Computed values

- initially bare Si(100), with buckled dimers (p(2×2)), then modified (added F: 1.7 per nm²), recoil ejection of SiF from the surface, kick along the outward normal to the group SiF as a whole, which has 3 Si-Si bonds to the surface and whose Si lies 1.51 Å below the highest atom, 1.18 nm² cell at 0 K, one trajectory after a recoil of 8.285 eV: r²SCAN molecular dynamics gain in potential energy (at 99.76 fs) 6.26 eV, gain in potential energy (at 122.62 fs) 6.43 eV
- bare W(100) surface, one impact of a neutral 15 eV He atom, incident along the normal, on a line that passes 1.19 Å from W at the top and 1.11 Å from W 1.5 Å below the top, slab at 0 K, depths below the host's highest atom, negative above it: r²SCAN molecular dynamics (remark: one trajectory, not a mean) gain in potential energy (at 0.5 fs) 0.04 eV, gain in potential energy (at 2.9 fs) 0.14 eV, gain in potential energy (at 5.3 fs) 0.38 eV, gain in potential energy (at 7.8 fs) 1.11 eV, gain in potential energy (at 10.4 fs) 4.55 eV, gain in potential energy (at 13.5 fs) 5.24 eV